{"formula": "Ba2YPaO6", "sg": "P21/c", "case": "interstitial O", "xc": "r2SCAN meta-GGA", "binding energy of a single interstitial O atom [eV]": -0.35, "volume change on inserting one O atom [Å3]": 7.6, "Δμ_tot of the cell upon incorporation of a single O atom [μ_B]": 0.00}
{"formula": "Nb3Ru", "sg": "P4/mmm", "case": "interstitial O", "xc": "r2SCAN meta-GGA", "binding energy of a single interstitial O atom [eV]": 2.53, "volume change on inserting one O atom [Å3]": 7.4, "Δμ_tot of the cell upon incorporation of a single O atom [μ_B]": 0.00}
{"formula": "tristrontium silicate", "sg": "P4/ncc", "case": "O interstitial", "xc": "r2SCAN meta-GGA", "binding energy of a single interstitial O atom [eV]": -0.40, "volume change on inserting one O atom [Å3]": 16.1, "Δμ_tot of the cell upon incorporation of a single O atom [μ_B]": 0.00}
{"formula": "ZnCs2O2", "sg": "Ibam", "case": "O interstitial", "xc": "r2SCAN meta-GGA", "binding energy of a single interstitial O atom [eV]": 0.47, "volume change on inserting one O atom [Å3]": 22.2, "Δμ_tot of the cell upon incorporation of a single O atom [μ_B]": 0.00}
{"formula": "A15 OsNb3", "case": "O interstitial", "xc": "r2SCAN meta-GGA", "binding energy of a single interstitial O atom [eV]": 1.60, "volume change on inserting one O atom [Å3]": 8.6, "Δμ_tot of the cell upon incorporation of a single O atom [μ_B]": 0.00}
{"formula": "GdRb5O4", "sg": "Pmmn", "case": "O interstitial", "xc": "r2SCAN meta-GGA", "binding energy of a single interstitial O atom [eV]": 0.68, "volume change on inserting one O atom [Å3]": 3.8, "Δμ_tot of the cell upon incorporation of a single O atom [μ_B]": 0.00}
{"formula": "Rb2Li2SiO4", "sg": "P-1", "case": "interstitial O", "xc": "r2SCAN meta-GGA", "binding energy of a single interstitial O atom [eV]": -0.44, "volume change on inserting one O atom [Å3]": 1.9, "Δμ_tot of the cell upon incorporation of a single O atom [μ_B]": 0.00}